DFT results

crystal & space group & case & method & result \\
\hline
ZnFeGaO₄ & Imma & - & r2SCAN+U & RMS atomic displacement (Zn, a axis, 298 K) 0.071 Å; rms displacement of Zn along the b axis at 298 K 0.073 Å; root-mean-square displacement of zinc along the c axis at 298 K 0.071 Å; RMS atomic displacement (Fe, a axis, 298 K) 0.070 Å; rms displacement of Fe along the b axis at 298 K 0.062 Å; root-mean-square displacement of iron along the c axis at 298 K 0.066 Å \\
Ge₂TeSe & Pm & - & HSE06+SOC & undoped electrical conductivity normalised by relaxation time τ (third principal axis, 300 K) 0.075 ×10¹⁸ per Ω m s; undoped electrical conductivity normalised by relaxation time τ (third principal axis, 600 K) 0.65 ×10¹⁸ per Ω m s; undoped electrical conductivity normalised by relaxation time τ (third principal axis, 900 K) 1.9 ×10¹⁸ per Ω m s \\
HZO & P2₁ & - & r2SCAN & vib. free energy (50 K) 69 meV per atom; vib. free energy (100 K) 68 meV per atom; vib. free energy (200 K) 60 meV per atom; vib. free energy (298 K) 45 meV per atom; vib. free energy (600 K) -36 meV per atom; vib. free energy (1000 K) -200 meV per atom \\
Al₂Se₂S & C2/m & at 300 K & r2SCAN+rVV10 & third- to second-order force ratio F_3/F_2 in percent at classical thermal displacements 17; four-phonon share of heat-carrying phonon scattering in per cent 7; percent of lattice heat conduction due to interband phonon tunneling 4 \\
Sc₂O₂(SeO₃) & P2₁/c & at 600 K & r2SCAN & intragranular κ_lat along the a axis (grain size 100 nm) 1.8 W/(m·K); single-grain lattice thermal conductivity κ_l (b axis, 100 nm grain) 2.0 W/(m·K); κ_L along c in a single 100 nm grain 1.8 W/(m·K) \\
CuCo₄GaS₈ & F4̄3m & at 600 K & r2SCAN & κ_ph 9.4 W/(m·K); k_L (no isotope scattering) 9.4 W/(m·K); lattice thermal conductivity at a crystallite size of 100 nm 5.3 W/(m·K); thermal diffusivity α (lattice only) 3.7 mm²/s; isochoric volumetric heat capacity 2.57 MJ/(m³ K); anharmonic phonon linewidth as a percentage of phonon frequency (weighted by heat capacity) 1.3 \\
La₂IrAu₃Ge₄ & P4mm & - & r2SCAN & plasma energy ħω_p 4.4 eV; RMS Fermi speed 0.69 ×10⁶ m/s; D(E_F) including both spins 0.32 per eV per atom; EPC constant λ 0.47; electron–phonon transport coupling constant λ_tr 0.47; phonon energy ħω where cumulative λ_tr(ω) reaches λ_tr/2 8.6 meV \\
Ta₂Te₃ & C2/m & - & r2SCAN & relative increase in electrical resistivity with temperature at 300 K 0.34 % per K; specific electrical resistance at 77 K 46 micro-ohm cm; electrical resistivity ρ at 300 K of a 8 nm wire oriented along the most favourable of the three axes 180 micro-ohm cm; current-weighted MFP at 300 K 2.9 nm; Drude scattering time τ at 300 K 8.6 fs; Wiedemann–Franz electronic thermal conductivity at 300 K 3.4 W/(m·K) \\